First-principles data

crystal, space group, system, functional, remark, result
α-Al2O3, "R-3c, #167", "silicon–vacancy complex (Si_Al–V_Al), charge -2, atom: O with 1 Si at 1.76 Å and 2 Al at 1.80 to 1.81 Å, 1.8 Å from the defect", HSE06 ΔSCF on r2SCAN geometries, such values missed their lab check, O 1s core-level shift relative to the perfect crystal -0.89 eV
Mo-terminated A15 Mo3Al(001) / 4 atomic planes of hcp Ru(0001) / Mo-terminated A15 Mo3Al(001) junction, -, "bottom-up layer order, 4:15:4 surface meshes in the common cell, largest strain 2.3%, in-plane misorientation of close-packed rows 14° between layers 1 and 2 and 14° between layers 2 and 3", DFT-r2SCAN, an idealized interface; a layer is distorted or partly rebuilt; a lower structure may exist, interlayer spacing (between the lower Mo3Al and the Ru) 1.32 Å; shortest Al–Ru distance across the interface between the lower Mo3Al and the Ru layer 2.51 Å; shortest Mo–Ru distance across the interface between the lower Mo3Al and the Ru layer 2.45 Å
CH3CH(CH3)NCHCH3_ads → CH3CH(CH3)NCCH3_ads + H_ads on aluminum-terminated theta-phase CuAl2(001), -, -, rev-vdW-DF2, -, TS C···H distance (bond cleavage) 1.74 Å; modulus of the imaginary harmonic frequency of the transition structure on a rigid slab 510 cm-1; total net Bader charge of the adsorbed species in the TS geometry -1.61 e; ΔE_ZPE‡ for the forward reaction -0.15 eV
"loss of one H atom from adsorbed CH2OH to the Ir(111) surface, leaving CHOH* and H*", -, -, rev-vdW-DF2, -, TS C···H distance (bond cleavage) 1.40 Å; modulus of the imaginary harmonic frequency of the transition structure on a rigid slab 567 cm-1; total net Bader charge of the adsorbed species in the TS geometry -0.12 e; ΔE_ZPE‡ for the forward reaction -0.14 eV
amorphous SiCN:H with a hydrogen content of 21 at.% (simulation cell Si46N32C26H28), -, "reaction Si-H + H2O → Si-OH + H2 of one molecule with one Si-H bond, arithmetic mean across 3 typical bonds", rev-vdW-DF2 on r2SCAN+rVV10 geometries, the same calculation in r2SCAN+rVV10 missed its lab check on reaction energies; the glass is a bond-switching model; this glass's gap and easiest reactions may be those of defects; many such bonds gave no path, E(reacted glass) + E(gas-phase by-product) − E(pristine glass) − E(gas-phase reactant) -0.78 eV
Co(CH2CHCH2)(CO)3 adsorbed on Co/Si-terminated CoSi2(110), -, -, r2SCAN+rVV10//rev-vdW-DF2, the same calculation in rev-vdW-DF2 missed its lab check, "chemisorption or physisorption energy (negative if bound) -0.64 eV; formation energy ΔEf with respect to solid cobalt and gaseous CH4, H2O and H2 9.78 eV"
hexagonal GaN, "P63mc, #186", "hexagonal wurtzite, tensile loading parallel to [10-11], cell otherwise free to deform", HSE06 on r2SCAN geometries, on a coarse k-mesh that may miss the band edges, Eg at the highest stress reached with r2SCAN 1.61 eV
dissociative electron attachment to gas-phase CF3Br yielding Br⁻ and CF3, -, -, ωB97M-V//ωB97X-D3(BJ), not checked against measurements, minimum energy thermochemically required for the reaction at 0 K -0.25 eV
pristine (001) facet of m-HfO2, -, "surface Hf atom (bonded to 6 O; 0.8 Å below the adsorbate-free surface's top heavy atom) beside reacted HF (split into F (on Hf) and H (on O)), adsorbed at an areal density of 0.95/nm²", PBEsol ΔSCF on r2SCAN+rVV10 geometries, "its lab check passed, but had no case like this; the surface is metastable, as it has a lower form; its calibration, in a metal, may not carry over; other products may be lower; less sure for a transition metal in a compound", BE(Hf 4f7/2) relative to E_vac of the surface prior to adsorption (single-line experimental calibration) 21.86 eV
a-GaZnO (Ga:Zn = 5:1), -, "Ga atom (neighbours O at 1.83, 1.85 and 1.95 Å; nearest metal Ga at 3.02 Å; 1.55 Å from the defect) with the most spin in its sphere at an O vacancy (charge +1; the missing O was bonded to 3 Ga and 1 Zn; nearest metals Ga at 1.6 Å, Zn at 2.2 Å, Ga at 2.5 Å, Ga at 2.5 Å and Ga at 3.2 Å)", DFT-r2SCAN, a learned potential made the glass; this form is never the stable one in HSE06, Ns↑ − Ns↓ in the atom's PAW sphere 0.171 electrons; l = 1 projected spin population in the atom's PAW augmentation sphere 0.126 electrons; d spin density integrated over the atom's PAW sphere 0.001 electrons
bare Cu(111), -, "reaction HBpin → C6H12BO2* + H* (by C-H scission; HBpin = pinacolborane), 0.88 nm² cell, gas at 10 Pa", transition-state theory on rev-vdW-DF2//r2SCAN+rVV10, this method missed its lab check on sticking probabilities; with estimated vibrations, "common logarithm of the forward reaction rate coefficient (per second, from the adsorbed state) at 250 °C 0.1"
a-InGaZnO (In:Ga:Zn = 2:1:2), -, "Ga atom (bonded to 4 O; 3.80 Å from the defect) at interstitial H (charge -1; as H on metal; nearest metals Zn at 1.6 Å, Zn at 1.7 Å, Ga at 2.8 Å, Zn at 3.3 Å and Ga at 3.3 Å)", HSE06 on r2SCAN geometries, such values missed their lab check; a learned potential made the glass; usually not the lowest form at this charge, ⁷¹Ga C_Q -23.6 MHz
aqueous [SnF6]²⁻ ion, -, "octahedral, spin multiplicity 1", ωB97M-V/SMD//B3LYP-D4 with no outer waters, -, Sn–F Wiberg bond index 0.46
"hydroxylated (-111) surface of monoclinic ZrO2, bearing 4.5 bridging OH groups per square nanometre", -, "reaction OH* + aniline → NHPh* + H2O (surface group's replacement), A = 1.33 nm² per surface cell", transition-state theory on ωB97M-V//r2SCAN+rVV10, not checked against measurements; the barrier may be largely the molecule's release from another site; the product isn't quite the equation's; the products lie above the transition state, "log₁₀ of the first-order rate constant for reaction from the adsorbed state, in s⁻¹, at 100 °C 9.3; log₁₀ of the first-order rate constant for reaction from the adsorbed state, in s⁻¹, at 200 °C 10.0; log₁₀ of the first-order rate constant for reaction from the adsorbed state, in s⁻¹, at 300 °C 10.4; log₁₀ of the first-order rate constant for reaction from the adsorbed state, in s⁻¹, at 400 °C 10.7"
SiMe3(NMe2) adsorbed on bare bixbyite Y2O3(111), -, 0.52 intact molecules per nm², HSE06-D3//r2SCAN+rVV10, not checked against measurements, "E_slab+ads − E_slab − E_ads,free -1.56 eV"
"B-substituted GaN in the layered hexagonal phase, kept flat, with B at 16.7% cation-site occupancy", -, "fully relaxed, single Ga40B8N48 SQS", r2SCAN+rVV10, not checked against measurements, a-axis lattice parameter 3.121 Å; unit-cell edge c 5.159 Å
amorphous Ta2O5 with 4.7 OH per nm², -, "reaction Ru(EtCp)(dmpd) → Ru(EtCp)* + dmpd* (Ru(EtCp)(dmpd) = (2,4-dimethylpentadienyl)(ethylcyclopentadienyl)ruthenium), 1.27 nm² cell, gas at 10 Pa", transition-state theory on rev-vdW-DF2//r2SCAN+rVV10, "this method missed its lab check on sticking probabilities; a lower path may exist; one patch of a glass that a learned potential made; the product can fall back, so it assumes a further step that takes 1 s; the slab has a lower form; with estimated vibrations", "log10 of the net rate per site in s⁻¹ at 150 °C, ignoring competing reactions -34.0; log10 of the net rate per site in s⁻¹ at 250 °C, ignoring competing reactions -30.2; log10 of the net rate per site in s⁻¹ at 350 °C, ignoring competing reactions -27.5; log10 of the net rate per site in s⁻¹ at 450 °C, ignoring competing reactions -25.6"
gas-phase abstraction from Al(CH3)2Cl by atomic hydrogen to form Al(CH3)2 and HCl, -, -, PBE0-D3(BJ)//ωB97X-D3(BJ), the same calculation in ωB97M-V missed its lab check on activation energies; the saddle lies below the separated products, activation enthalpy at 298 K relative to the separated reactants on the doublet surface 59.3 kJ mol⁻¹
addition MoO2F2(g) + HCHO(g) → Mo(HCOO)(OH)F2(g), -, -, ωB97M-V//ωB97X-D3(BJ), not checked against measurements, enthalpy of the singlet transition state for step 2 of 2 relative to the separated reactants at 298 K 184.5 kJ mol⁻¹
Si dangling bond (back-bonded to two Ge and one O) near the HfO2/SiO2/Si0.75Ge0.25(001) interface with Si0.75Ge0.25 strained to Si, -, "0.4 Å into the Si0.75Ge0.25 from interface 4, the lower (001) face of Si0.75Ge0.25 against SiO2, total charge 0, reaction: Si-H + NH3 → Si-NH2 + H2", HISS + transition-state theory with a kT/h prefactor, one path at one site in one model; the products have a lower arrangement; not checked against measurements, decadic logarithm of the ZPVE-corrected rate constant of the reverse reaction in s⁻¹ at 125 °C -5.7; decadic logarithm of the ZPVE-corrected rate constant of the reverse reaction in s⁻¹ at 400 °C 2.1
monoclinic (P21/c) HfO2 where Y and Ge occupy 12.5% and 6.25% of the cation sites and compensating vacancies occupy 3.12% of the O sites, -, "fully relaxed, single Hf26Y4Ge2O62 SQS", DFT-r2SCAN, not checked against measurements, energy above the polar orthorhombic phase (Pca2_1) -33.8 meV per formula unit
intermediate in the aqueous cleavage of the Ge-Si bond of GeHF2-SiH3 (a cluster model of SiGe) by water, -, "3 further explicit waters, in pure water, associative path; at this point: adduct", B3LYP-D4/C-PCM, -, internuclear distance of the scissile Ge–Si bond to the leaving group 2.389 Å; Ge–O distance to the incoming group 1.856 Å; angle between the newly formed bond and the leaving-group bond 116 °
w-AlN, -, "carbon on the nitrogen site (C_N), charge +2, spin 1/2, about Cs symmetry, nucleus: C with 1 N at 1.59 Å and 4 Al at 1.95 to 2.30 Å, part of the defect and with the most spin", r2SCAN on HSE06 geometries, this charge is never the stable one; the ground state is unsure; in a test radical the isotropic part was over 25% off the all-electron value, ¹³C isotropic hyperfine parameter a_iso 105 MHz; b(¹³C) (where A∥ = a + 2b) 57.7 MHz
single xenon atom on a suspended graphene membrane with one six-membered ring removed and the 6 pore-rim atoms replaced by oxygen, -, -, HSE06-D3(BJ) on r2SCAN+rVV10 geometries, "r2SCAN+rVV10 missed its lab check on the few such cases measured; partly strain, at r2SCAN+rVV10's lattice constant", "saddle-point energy for passage through the sheet, referenced to the gas phase 1.35 eV; energy barrier Eb for crossing the membrane from the physisorption well 1.55 eV"
oxygen vacancy in a TiN(001)/m-ZrO2(010)/TiN(001) electrode stack, -, "in m-ZrO2, 6.5 Å from the outermost atomic plane of the electrode at interface 2, coordinated by 3 Zr, 9.2×10¹³ cm⁻²", DFT-HSE06, one site in one model, stable charge state for EF at the electrode Fermi level 0.00 e; Bader electrons gained by the electrode from the defect -0.01; d_min(Zr–Zr) across the vacancy 3.34 Å
"methylated amorphous SiO2 (a model of SiOCH), with 2.8 Si-CH3 and 1.4 OH per nm²", -, "reaction O-H* + Ru(dmbd)(CO)3 → O-Ru(CO)3(dmbd·H)* (Ru(dmbd)(CO)3 = tricarbonyl(2,3-dimethylbutadiene)ruthenium), 1.45 nm² cell", ωB97M-V//r2SCAN+rVV10, r2SCAN+rVV10 missed its lab check on barriers; a lower path may exist; one patch of a glass that a learned potential made; the slab may have a lower form, Ea from the adsorbed state 1.23 eV; transition-state energy relative to the separated reactants 0.50 eV
gas-phase protolysis Cu(iPr-amd) + CH3OH → Cu(CH3O) + HiPr-amd, -, "HiPr-amd: N,N'-diisopropylacetamidine, iPr-amd: N,N'-diisopropylacetamidinate", transition-state theory with Eckart tunneling on ωB97M-V//ωB97X-D3(BJ), "this method missed its lab check on rates; in ωB97M-V at 300 °C it's limited by the products' separation, so only an upper bound; overstated, as the saddle lies below the reactants; the pair may be trapped as a complex", decadic logarithm of the reaction rate constant in cm³ per molecule per second at 100 °C in the high-pressure limit -17.1; decadic logarithm of the reaction rate constant in cm³ per molecule per second at 200 °C in the high-pressure limit -15.3; decadic logarithm of the reaction rate constant in cm³ per molecule per second at 300 °C in the high-pressure limit -14.0; decadic logarithm of the reaction rate constant in cm³ per molecule per second at 400 °C in the high-pressure limit -13.2
clean (110) surface of tungsten, -, "reaction [C4H10O3P]H* + HfCp(NMe2)3 → [C4H10O3P]Hf(C5H5)(NMe2)2* + HNMe2 (HfCp(NMe2)3 = (cyclopentadienyl)tris(dimethylamido)hafnium) at a full inhibitor layer of butylphosphonic acid (bound by BuPO3H2 → PC4H10O3* + ½ H2; 5.4 per nm²), less one molecule per cell,, 1.48 nm² supercell, gas pressure 10 Pa", transition-state theory on optB88-vdW//r2SCAN+rVV10, "not checked against measurements; a higher saddle may lie on the way; a product has no bond to the surface, and might desorb; an unconfirmed saddle; the reference layer relaxed to a lower form; with estimated vibrations", "lg(k_rev/s⁻¹), T = 250 °C 6.7"
a-InGaZnO4 (cooling rate 3 K/ps), -, "In atom (bonded to 5 O; 3.73 Å from the defect) at an O vacancy (charge +2; the missing O was bonded to 3 Ga; nearest metals Ga at 1.7 Å, Ga at 2.1 Å, Ga at 2.7 Å, Ga at 2.7 Å and In at 3.3 Å)", DFT-r2SCAN, "such values missed their lab check, which had only other elements; a learned potential made the glass; includes a lasting rearrangement of the glass", quadrupole coupling constant C_Q of ¹¹⁵In -214 MHz; EFG tensor asymmetry 0.21
a-Si3N4 surface bearing 4.3 NH2 groups and 4.3 NH groups per nm², -, "reaction N-H* + MoO2Cl2 → N-MoO2Cl* + HCl at a full inhibitor layer of trichloro(propyl)silane (bound by Si(nPr)Cl3 + H* → SiC3H7Cl2* + HCl; 2.6 per nm²), less one molecule per cell,, 1.16 nm² supercell, gas pressure 10 Pa", transition-state theory on HSE06-D3(BJ)//r2SCAN+rVV10, "not checked against measurements; from a constrained structure, not a true saddle; its edge-sharing tetrahedra may be unusually reactive; one patch of a glass that a learned potential made; the slab has a lower form; with estimated vibrations", "Arrhenius activation energy of the surface reaction starting from the adsorbed state at 400 °C 0.83 eV; common logarithm of the forward reaction rate coefficient (per second, from the adsorbed state) at 400 °C 6.2; log10 γ (γ = reaction probability per collision) at 400 °C -6.0"
the gas-phase reaction Se(NMe2)2 + H2O → Se(NMe2)(OH) + HNMe2, -, -, transition-state theory on CCSD(T)//ωB97M-V, not checked against measurements; the barrier from the reactants' complex may be much higher, "lg(k′/s⁻¹) at 200 °C and 100 Pa coreactant partial pressure, pseudo-first-order -13.5; lg(k′/s⁻¹) at 300 °C and 100 Pa coreactant partial pressure, pseudo-first-order -10.6; lg(k′/s⁻¹) at 400 °C and 100 Pa coreactant partial pressure, pseudo-first-order -8.6"
"ZnO (wurtzite, P6_3mc)", -, "0% biaxially strained (0001) film, concerted polarization flip through the flat-layered hexagonal structure", DFT-r2SCAN, -, Ps = ΔP/2 along the c axis 84.9 μC/cm²